Formula & Symmetry & Method & TD-DFT optical penetration depth δ_p at λ = 30.4 nm [nm] & TD-DFT optical penetration depth δ_p at λ = 58.4 nm [nm] & TDDFT reflectance at 30.4 nm [%] & TDDFT reflectance at 58.4 nm [%] & 1/e absorption depth at 30.4 nm normalised to that at 58.4 nm \\
\hline
Li2CrI6 & C2/m, no. 12 & DFT-LDA & 291.5 & 27.1 & 0.04 & 4.1 & 10.8 \\